## trigonal Cl₆CsInKLi in P3m1
r2SCAN+D3(BJ)-ATM results
remark: doubtful: the cell and its end members may not have kept one structure
energy of mixing ΔE_mix (reference states: Cs₂LiInCl₆ and K₂LiInCl₆, both in space group P3̄m1): 3.104 meV atom⁻¹